Mg₂HgO₃ [P6̄m2, No. 187] was studied in r²SCAN, where its volume equals 13.5 Å³ per atom. Hf3Au6Zn2Ga [Immm] was studied in HSE06, where its formation energy equals -0.46 eV per atom. Within vdW-DF2, Ba2MgCdAu4Zn4 [C2/m] (remark: doubtful: it includes the strain energy of another functional's geometry) is found to have a formation energy of -0.51 eV per atom. Within rVV10, Ge2MoSiO6 [R3] is found to have a magnetic moment of 0.20 μB per atom. Within HSE06, Re₂FeSn₃ [Cmmm, No. 65] is found to have a magnetic moment of 0.62 μB per atom. Within HSE06, ordered YTa₀.₅Nb₀.₅O₄ [P2, No. 3] is found to have a volume of 12.2 Å³ per atom. Within HISS, Sr₂CoAuP₂ [P6̄m2, No. 187] (remark: doubtful) is found to have a volume of 22.4 Å³ per atom. Within AK13, NaCaLuH₆ [P6̄, No. 174] (biaxially strained by -1.5% in the (0001) plane) is found to have a theoretical smallest direct gap of 5.309 eV.